Calculated properties

Ga_N in wurtzite gallium mononitride (P6_3mc, hexagonal) (μ_tot(q = +2) = 2 μB, μ_tot(q = +1) = 3 μB) was studied in HSE06 + one-dimensional multiphonon theory (remark: the carrier changes its orbital on the way; other routes probably dominate; depends on where the coupling is taken; such values missed their lab check badly, and real capture can be far faster), where its direct multiphonon capture cross-section at 300 K (electron capture at charge +2) equals 6.4e-20 cm², its direct multiphonon capture cross-section at 150 K (electron capture at charge +2) equals 6.9e-21 cm², its direct multiphonon capture cross-section at 450 K (electron capture at charge +2) equals 4e-19 cm², its direct multiphonon capture coefficient at 300 K (electron capture at charge +2) equals 1.7e-12 cm³/s and its activation energy of the capture cross-section near 300 K (electron capture at charge +2) equals 0.11 eV. Within DD-r²SCAN + one-dimensional multiphonon theory with HSE06 coupling, As on O's site in monoclinic HfO2 (P21/c) (on the O site with 4 Hf neighbours at a mean 2.20 Å, net spin 0 μB at charge +3 and 1 μB at charge +2, in a metastable form at charge +2) (remark: it has rearranged away from the named sites; one charge is never the lowest (negative U); from an extrapolated curve; near or past the s-wave limit, so it only shows fast capture; such values missed their lab check badly, and real capture can be far faster) is found to have a direct multiphonon capture cross-section at 300 K (electron capture at charge +3) of 2.2e-15 cm². Sn_Si in β-trisilicon tetranitride (μ_tot(q = 0) = 0 μB, μ_tot(q = -1) = 1 μB) was studied in DD-r²SCAN + one-dimensional multiphonon theory with HSE06 coupling (remark: one charge is never the lowest (negative U); near or past the s-wave limit, so it only shows fast capture; such values missed their lab check badly, and real capture can be far faster), where its direct multiphonon capture cross-section at 300 K (electron capture at charge 0) equals 8.8e-14 cm². Within HISS + one-dimensional multiphonon theory with HSE06 coupling, Rh_i in 4H-carborundum (μ_tot(q = 0) = 1 μB, μ_tot(q = -1) = 0 μB) (remark: the carrier changes its orbital on the way; from an extrapolated curve; other routes probably dominate; depends on where the coupling is taken; such values missed their lab check badly, and real capture can be far faster) is found to have a direct multiphonon capture cross-section at 300 K (hole capture at charge -1) of 2.6e-19 cm².